Compound & Space group & Method & Remark & ΔEf [eV atom⁻¹] & experimental value \\
\hline
cubic Laves phase Ir2Lu & - & revPBE & - & -0.78 & - \\
bixbyite-type S3Tm2 & - & DFT (LDA) & - & -2.16 & - \\
CdCsTe3Tm & Cmcm & B3LYP & - & -1.29 & - \\
CdCl2 & R-3m & revTPSS & it relaxed far from the starting structure & -1.12 & formation enthalpy -391.5 kJ/mol (C19, 298.15 K) \\